Calculated properties

Q: What does GGA-PBE give for neutral Sc on the Cd site (Sc$_{Cd}$) in NaScHgCd (P4mm) (32 atoms/cell)?
A: The DOS within ~0.4 eV of E$_{F}$ is 0.748 states/eV per atom.

Task: estimate the GGA-PBEsol result for W substituting for Nb in Li2TaNbO6 (R-3) (1 in 4).
Answer: cell parameter a 5.167 Å, lattice parameter c 13.73 Å, mean distance between the dopant and its 6 nearest neighbours 1.935 Å and ΔV$_{atom}$/V$_{atom}$ 0.060 %

Task: estimate the GGA-PBEsol result for a (0 0 1)-oriented surface of InBi (P4/nmm) (4.9-Å-thick slab).
Answer: E$_{vac}$ − E$_{F}$ 4.49 eV

Task: estimate the DFT-LDA result for Au$_{2}$In$_{3}$Sn (R-3m).
Answer: DOS within ~0.4 eV of E$_{F}$ 0.337 states/eV per atom

Task: estimate the r2SCAN meta-GGA result for Ta replacing Mo (Ta$_{Mo}$) in NbMoSe$_{4}$ (P-6m2) (1/4 substitution).
Answer: DOS within ~0.4 eV of E$_{F}$ 0.486 states/eV per atom

Q: What does GGA-PBEsol give for a (10-10)-oriented surface of MgZnO$_{2}$ (R-3m) (4.3-Å-thick slab)?
A: The ⟨d$_{NN}$⟩ is 1.890 Å, the z$_{max}$ − z$_{min}$ of the slab's atomic positions is 4.430 Å and the closest atom–atom distance is 1.755 Å.

Q: What does SevenNet-0 (machine-learned potential) give for a (0 1 0)-oriented surface of Ti$_{2}$CuAl$_{3}$ (Cm) (3.8-Å-thick slab)?
A: The E$_{surf}$ is 1.66 J/m^2.

Q: What does GGA-PBE give for Fe$_{2}$Ni$_{3}$ (Immm)?
A: The ΔH$_{f}$ is -0.07 eV per atom.